Computed values

Q: What does PBEsol give for NbO₈TaY₂ (No. 13) (2 + 2 superlattice) (remark: doubtful: the cell's symmetry or starting geometry may have kept it from a lower structure)?
A: The onset of strong absorption (10 per μm) is 4.376 eV.